Computed values

transition-state theory on RPBE//r²SCAN+rVV10 run on amorphous SiO2 with a surface OH density of 4.1 nm⁻², etch step (*O)3SiF + HF(g) + MeOH(g) → (*O)2SiF2 + *OH + CH3OH(g) (HF breaking the Si-O back bond, with MeOH as the proton's relay), at the Si that starts bonded to F at 1.58, O at 1.60, O at 1.61 and O at 1.63 Å, whose 1.63 Å bond breaks, 1.45 nm² cell (remark: r2SCAN+rVV10 missed its lab check on barriers; one patch of a glass that a learned potential made; one site of one small amorphous model; the reference surface relaxed to a lower form; the surface is metastable, as it has a lower form) finished: log10 of the rate constant in s⁻¹ for passage from the adsorbed state through the TS at 25 °C = -3.3, log10 of the rate constant in s⁻¹ for passage from the adsorbed state through the TS at 250 °C = 3.2, log10 of the rate constant in s⁻¹ for passage from the adsorbed state through the TS at 600 °C = 6.6